DFT results

Ti₆CrNi₅ (space group #65) was studied in DFT-PBEsol, where its lowest ω_opt(Γ) (< 0 if imaginary) equals 42.48 cm⁻¹.